Computed values

CNC(CH2)NC(ads) → CH2CNC(ads) + CN(ads) on O-covered Ru(0001), initial O coverage 9.8 atoms nm⁻², surface cell area 1.02 nm²
functional: harmonic transition-state theory on optB88-vdW//rev-vdW-DF2
remark: the same calculation in rev-vdW-DF2 missed its lab check on clean surfaces' barriers
log10 of the forward rate coefficient in s⁻¹ at 200 °C: -0.8
log10 of the forward rate coefficient in s⁻¹ at 300 °C: 1.6
log10 of the forward rate coefficient in s⁻¹ at 400 °C: 3.3
300 °C reverse rate constant per site at unit coverages, log10(k/s⁻¹): 13.1

iPrOH adsorbed on hydroxylated monoclinic HfO2(-111), with 2.3 terminal OH and 2.3 bridging OH per nm², 0.76 intact molecules per nm²
functional: HSE06-D3//r²SCAN+rVV10
remark: not checked against measurements
electronic adsorption energy ΔE$_{ads}$, exothermic negative: -1.51 eV

Mo$_{3}$CoB$_{3}$ (Cmcm), r2SCAN-optimized geometry with lattice parameters a < b < c
functional: LAK + Boltzmann transport with a constant mean free path
remark: not checked against measurements
transverse orbital magnetoresistance Δρ/ρ at Bλ = 100 T nm (averaged over three axes): 3.9 %
transverse orbital magnetoresistance Δρ/ρ at Bλ = 1000 T nm (averaged over three axes): 81 %
orbital magnetoresistance with field parallel to current (average of three axes, B times mean free path = 100 T nm): 2.0 %
orbital magnetoresistance with field parallel to current (average of three axes, B times mean free path = 1000 T nm): 28 %

GeO⁺ + Br + 2e⁻ channel in electron ionization of gaseous GeOBr
functional: PBE0-D3(BJ)//ωB97X-D3(BJ)
remark: not checked against measurements
thermodynamic threshold energy at 0 K: 11.82 eV

a-GaZnO (Ga:Zn = 1:1), O atom (bonded to 1 Ga and 2 Zn; 2.80 Å from the defect) at an O vacancy holding one H (charge +1; as H on metal; the missing O was bonded to 2 Ga and 2 Zn; nearest metals Zn at 1.6 Å, Zn at 1.9 Å, Ga at 3.1 Å, Zn at 3.1 Å and Ga at 3.2 Å)
functional: LAK on r²SCAN geometries
remark: such values missed their lab check; a learned potential made the glass; includes a lasting rearrangement of the glass
¹⁷O quadrupolar coupling constant C_Q: 5.21 MHz

α-cristobalite SiO$_{2}$(101) slab with single (Q3) silanols at a coverage of 4.9 nm⁻², Mo atom (in Cl3H2MoO2; bonded to 2 O and 3 Cl, and to O of the surface) of the adsorbed product of the step O-MoOCl3* + H2O → O-MoCl3(OH)2* (earlier: MoOCl4 binds at O-H and loses Cl as HCl), surface coverage 0.61 nm⁻²
functional: r²SCAN on r²SCAN+rVV10 geometries
remark: the product may have lower forms; less sure, as electrons probably drifted into a level that the hole pulls down
Bader charge on core-ionised Mo, counting the hole's positive charge: 2.23 e
change in adsorbate Bader electron population from the ground state to the core-hole state (overestimates electron transfer): 0.43

pristine (100) surface of TiN, (2,4-dimethylpentadienyl)(ethylcyclopentadienyl)ruthenium adsorbed on a full inhibitor layer of trimethoxy(propyl)silane (bound by Si(nPr)(OMe)3 → SiC5H13O2* + CH3O*; 1.7 per nm²), less one molecule per cell,, in-plane cell area 1.78 nm²
functional: transition-state theory on rev-vdW-DF2//r²SCAN+rVV10
remark: not checked against measurements; its electronic state is in doubt; with estimated vibrations
activation energy for molecular desorption from the Arrhenius equation at 250 °C: 0.72 eV
log10 k$_{des}$ (k$_{des}$ in s⁻¹) for desorption of the intact molecule at 150 °C: 10.3
log10 k$_{des}$ (k$_{des}$ in s⁻¹) for desorption of the intact molecule at 250 °C: 12.0
log10 k$_{des}$ (k$_{des}$ in s⁻¹) for desorption of the intact molecule at 350 °C: 13.1

a-InGaO (In:Ga = 1:2), 24 In atoms, defect-free, melt-quenched sample 2
functional: LAK on r²SCAN geometries
remark: such values missed their lab check, which had only other elements; a learned potential made the glass
mean absolute ¹¹⁵In quadrupolar coupling constant C_Q over all sites: 212 MHz
magnitude of the ¹¹⁵In quadrupole coupling constant C_Q averaged over the 14 atoms with 5 O nearest neighbors: 232 MHz
magnitude of the ¹¹⁵In quadrupole coupling constant C_Q averaged over the 10 atoms with 6 O nearest neighbors: 185 MHz

seventh transition state in the aqueous cleavage of the Si-N bond of Si(OSiH3)(NH2)2-NHSiH3 (a cluster model of silicon oxynitride) by water (helped by H3PO4), 3 further explicit waters, etchant at 1 mol/L, associative path; at this point: H transfer
functional: ωB97M-V/SMD//B3LYP-D4
Si(central)–N(leaving) Wiberg index: 0.46
partial charge on the central Si from IAO population analysis: 1.80 e
IAO partial charge of the leaving nitrogen atom: -0.94 e

β-Ga2O3 (C2/m), Fe on Ga's site, octahedral Ga site, charge +2, 3 unpaired electrons
functional: PBEsol
remark: sensitive to a small gap between the defect's levels
Fe self-force constant along the softest principal axis: 25.5 eV/Å²
middle eigenvalue of the on-site force-constant matrix of Fe: 27.9 eV/Å²
maximum principal value of the onsite force-constant tensor Φ$_{ii}$ of the iron atom: 30.7 eV/Å²

SiH$_{4}$ on a fluorinated bixbyite Y$_{2}$O$_{3}$(111) slab with 9.3 surface F per nm², 0.52 intact molecules per nm²
functional: r²SCAN+rVV10
remark: one of several forms of this termination
q$_{ads}$ (Bader, net): 0.05 e
change in vacuum level on adsorption: 0.48 eV

bcc Mo Σ11 (332)[1$\bar{1}$0] symmetric tilt grain boundary containing B, 1 solute atom per 0.93 nm²
functional: RPBE
remark: only its sign in r2SCAN was checked against measurements
Rice-Wang change in cleavage work per impurity atom (negative when embrittling), impurity left in place on cleavage: 0.36 eV

wurtzite Al$_{0.67}$Sc$_{0.33}$N doped with 8.33% Y on the cation sites, (0001)-oriented film at -1% epitaxial strain, biaxial, one Al$_{28}$Sc$_{16}$Y$_{4}$N$_{48}$ special quasirandom structure, uniform switching through the hexagonal layered (h-BN-type) phase
functional: r²SCAN
switched charge density along c divided by two (P$_{s}$): 109.1 μC/cm2

wurtzite GaN with Sb on 33.3% of the cation sites, stress-free, one quasi-random Ga32Sb16N48 cell
functional: r²SCAN+rVV10
effective coordination number of Ga: 3.9
mean bond distance of Ga to its bonded neighbours: 1.972 Å
effective coordination number of Sb: 3.2
mean bond distance of Sb to its bonded neighbours: 2.126 Å
effective coordination number of N: 3.6
mean bond distance of N to its bonded neighbours: 1.999 Å

amorphous In-Ga-Zn oxide (In:Ga:Zn = 2:1:3), O atom (bonded to 1 In and 3 Zn at 1.87 to 2.31 Å), defect-free, quenched sample 1
functional: HSE06 on r²SCAN geometries
remark: such values missed their lab check; a learned potential made the glass
¹⁷O quadrupolar coupling constant C_Q: 2.30 MHz

perovskite SrTiO$_{3}$ with 1 Mg_Ti and 2 Nb_Ti substitutions in 4 formula units, stress-free P1 cell, most stable ordering found, pseudocubic frame with a ≤ b ≤ c, single-domain state at 0 K, strain held fixed
functional: PBEsol
remark: the same calculation in r2SCAN+rVV10 missed its lab check; a very soft mode makes the permittivity uncertain along one axis; functionals disagree on how polar it is; the cell is polar, so this may be a frozen ferroelectric's response; omits the quantum motion that keeps real SrTiO3 non-polar
lowest principal static dielectric constant: 58.4
second-largest eigenvalue of the total (electronic + ionic) dielectric tensor: 79.1
maximum static dielectric eigenvalue ε$_{max}$: 477

initially bare bixbyite In2O3(111), after adsorbing 6.8 HF per nm², removal of one surface atom as InF3(g), 1.78 nm² cell
functional: HSE06//r²SCAN+rVV10
remark: not checked against measurements; a rebuilt layer, which a real surface needn't reach; an upper bound
ΔE$_{rem}$ (minimum over sites found, any ligands supplied by the surface): 4.00 eV

vapor-phase conversion of YCl$_{3}$ and AlH$_{3}$ into YHCl$_{2}$ and AlH$_{2}$Cl by exchange of ligands
functional: collision-limit rate theory on PW6B95-D3(BJ)//ωB97X-D3(BJ)
remark: not checked against measurements; no saddle was found, and the real rate may be far lower; the pair may be trapped as a complex
base-10 logarithm of an upper limit to the limiting high-pressure rate constant k$_{∞}$ in cm³ molecule⁻¹ s⁻¹ at 100 °C: -17.8
base-10 logarithm of an upper limit to the limiting high-pressure rate constant k$_{∞}$ in cm³ molecule⁻¹ s⁻¹ at 200 °C: -15.6
base-10 logarithm of an upper limit to the limiting high-pressure rate constant k$_{∞}$ in cm³ molecule⁻¹ s⁻¹ at 300 °C: -14.2
base-10 logarithm of an upper limit to the limiting high-pressure rate constant k$_{∞}$ in cm³ molecule⁻¹ s⁻¹ at 400 °C: -13.2

a-InGaO (In:Ga = 1:5), O atom (bonded to 3 Ga; 3.36 Å from the defect) at interstitial H (charge +1; as a hydroxyl; nearest metals Ga at 2.4 Å, Ga at 2.6 Å, In at 2.7 Å, Ga at 2.9 Å and Ga at 3.6 Å)
functional: LAK on r²SCAN geometries
remark: such values missed their lab check; a learned potential made the glass
¹⁷O quadrupolar coupling constant C_Q: 4.38 MHz

aqueous reaction Si(OH)$_{3}$-N(SiH$_{3}$)$_{2}$ + H$_{3}$PO$_{4}$ + H$_{3}$O⁺ (Si–N cleavage, silicon nitride cluster model), 3 additional explicit water molecules, 1 M preassociated etchant, associative pathway
functional: LC-ωPBE-D3(BJ)/SMD//B3LYP-D4
remark: this method missed its lab check
Gibbs free energy of association of the separated reactants into the reactant complex at 25 °C: 14.0 kJ/mol
Gibbs free energy change at 25 °C from the separated reactants to transition state 1 (Si-O bond-forming step): 52.4 kJ/mol
G(adduct intermediate) − G(separated reactants) at 25 °C: 17.3 kJ/mol
Gibbs free energy change ΔG on going from the separated reactants to the second TS (Si–N scission) at 25 °C: 30.5 kJ/mol
Gibbs free energy of the product complex relative to the separated reactants at 25 °C: -22.2 kJ/mol

amorphous indium gallium zinc oxide with an atomic ratio of In:Ga:Zn = 1:3:2, hydroxyl's O at interstitial H (charge -1; with two electrons trapped on metals)
functional: HSE06 ΔSCF on r²SCAN geometries
remark: a learned potential made the glass; some sites may ionize in a larger cell; some sites include a lasting rearrangement of the glass; most sites are probably less stable than at charge +1
1σ of the O 1s CLS (N = 21 sites): 0.47 eV

the gas-phase dissociative electron attachment e⁻ + Al(allyl) → Al + allyl⁻
functional: B2GP-PLYP-D3(BJ)//ωB97X-D3(BJ)
remark: not checked against measurements
thermodynamic threshold energy at 0 K: 2.16 eV

bare a-InGaZnO$_{4}$ surface, C atom (bonded to 3 H and Ga, and to Zn of the surface) of intact adsorbed GaMe3, surface coverage 0.86 nm⁻²
functional: r²SCAN ΔSCF on r²SCAN+rVV10 geometries
remark: its lab check passed, but had no case like this; one small patch, and a learned potential made the glass; at best metastable, as a reacted form is lower
C 1s binding energy (referenced to the vacuum level of the adsorbate-free surface, calibrated to one measured line): 289.58 eV

elemental silicon (Si), $\mathrm{Ge_{Si}}$-$\mathrm{N_{Si}}$, charge 0, spin 1/2, about C3v symmetry, nucleus: Si with 3 Si at 2.34 to 2.35 Å and 1 Ge at 2.37 Å, 2.37 Å from the atom with the most spin, mean of 3 alike
functional: DD-PBE0 on HSE06 geometries
remark: sensitive to the k-mesh; the isotropic part lacks core polarization
²⁹Si isotropic hf coupling (A$_{xx}$ + A$_{yy}$ + A$_{zz}$)/3: 5.37 MHz
²⁹Si anisotropic HFCC A$_{aniso}$ (A∥ = A$_{iso}$ + 2A_aniso): -2.63 MHz

germanium (Ge), $\mathrm{S_{Ge}}$, at the measured lattice, charge +2, Td symmetry, atom: the defect's S, with 4 Ge as neighbours
functional: RPBE
Einstein frequency along the stiffest axis (all other atoms fixed, 64-site supercell, single k-point): 224 cm^-1

bare Co(0001), ordered monolayer of the phosphonic acid C8H19O3P (R-PO(OH)2 → RPO3* + H2, R = octyl), 3.17 molecules per nm², 1 per cell
functional: r²SCAN+rVV10 on rev-vdW-DF2 geometries
remark: this kind of calculation missed its lab check; such changes were mostly too negative
Φ$_{coated}$ − Φ$_{uncoated}$: -1.18 eV

amorphous In-Ga-Zn oxide (In:Ga:Zn = 1:3:6), O atom (bonded to 1 Ga and 3 Zn; 2.97 Å from the defect) at an O vacancy holding one H (charge +1; as H on metal; the missing O was bonded to 1 Ga and 3 Zn; nearest metals Zn at 1.8 Å, Zn at 1.9 Å, Zn at 2.3 Å, Ga at 2.8 Å and Zn at 3.3 Å)
functional: LAK on r²SCAN geometries
remark: such values missed their lab check; a learned potential made the glass
¹⁷O quadrupolar coupling constant C_Q: 3.08 MHz

TiO$_{2}$ in the rutile structure with Sc on 2 of the Ti sites and 1 O site left vacant in 8 formula units, (001) film held at 0% biaxial epitaxial strain, most favorable configuration found, Imm2 (No. 44), ideal rutile coordinate system with a ≤ b
functional: LDA
remark: the same calculation in PBEsol on the r2SCAN+rVV10 structure missed its lab check
electronic dielectric constant along a: 5.84
ε$_{∞}$ along b: 5.84
c-axis electronic dielectric constant: 6.52

gas-phase reaction TiCl3(NEtMe) → TiCl3(NHMe) + C2H4
functional: PBE0-D3(BJ)
imaginary frequency of the transition state (absolute value): 1579 cm^-1
interatomic distance between carbon and hydrogen in the transition state, for the bond that breaks: 1.277 Å
interatomic distance between nitrogen and carbon in the transition state, for the bond that breaks: 2.290 Å
forming N-H bond length in the transition state: 1.550 Å

dissociative (e,2e) ionization of gas-phase W(CO)$_{3}$(N$_{2}$) to N$_{2}$⁺ and neutral W(CO)$_{3}$
functional: r²SCAN-D4//ωB97X-D3(BJ)
remark: not checked against measurements
thermodynamic threshold energy at 0 K: 16.81 eV

YAG (yttrium aluminium garnet), $\mathrm{B_{O}}$, atoms exchanged with reservoirs of the pure elements
functional: r²SCAN with HSE06 band edges
remark: an unsure finite-size correction; not checked against measurements
defect formation energy with E$_{F}$ halfway between the VBM and CBM: 7.33 eV
stable charge state q at midgap E$_{F}$: 3 e

adsorbed CH$_{2}$CCH species on the N-terminated (10$\bar{1}$1) facet of ε-phase TaN
functional: RPBE//rev-vdW-DF2
remark: the same calculation in rev-vdW-DF2 missed its lab check
formation energy (reference species: CH$_{4}$(g), H$_{2}$(g)): 2.58 eV